the surface reaction CH3Cl(ads) → CH3(ads) + Cl(ads) on ScSi(010) with mixed Sc/Si termination (c < a < b) was studied in r2SCAN+rVV10//rev-vdW-DF2 (remark: the same calculation in rev-vdW-DF2 missed its lab check; the program warned about an electronic state), where its energy barrier for the surface reaction from the adsorbed initial state equals 0.16 eV.
gaseous TiOCl2 (name: dichlorooxotitanium) was studied in ωB97M-V without VV10//ωB97X-D3(BJ) (remark: not checked against measurements), where its average static electronic dipole polarizability equals 9.34 Å³.